* W$_{4}$VN$_{5}$ in I4/m: BLYP DOS within ~0.2 eV of E$_{F}$ 0.528 states/eV per atom, spin polarisation near the Fermi level 56.00 %, maximum site-projected spin moment 1.866 μ_B
* LaIrP in I4$_{1}$md: LDA DOS within ~0.2 eV of E$_{F}$ 0.637 states/eV per atom
* CaCdAlSi$_{2}$ in P3m1, lattice parameters set to SrCdAlSi$_{2}$ values: revTPSS DOS within ~0.2 eV of E$_{F}$ 0.378 states/eV per atom
* Ti$_{2}$Zr$_{2}$MoC$_{5}$ in R3m, +3% equibiaxial strain in (0001), other strain components zero: RPBE DOS within ~0.2 eV of E$_{F}$ 0.282 states/eV per atom